First-principles data

r²SCAN molecular dynamics predicts that the recoil ejection of Si from the surface of bare Si(111), with adatoms and rest atoms (2×2) (kick along the outward normal to the Si atom, which has 3 Si-Si bonds to the surface and lies 0.70 Å below the highest atom, 1.54 nm² cell at 0 K, one trajectory after a recoil of 7.681 eV) has a kinetic energy of Si along the surface normal at t = 7.55 fs of 6.79 eV, a kinetic energy of Si along the surface normal at t = 16 fs of 4.76 eV, a kinetic energy of Si along the surface normal at t = 24.59 fs of 2.98 eV, a kinetic energy of Si along the surface normal at t = 38.27 fs of 1.57 eV, a kinetic energy of Si along the surface normal at t = 57.26 fs of 0.81 eV and a kinetic energy of Si along the surface normal at t = 80.94 fs of 0.50 eV.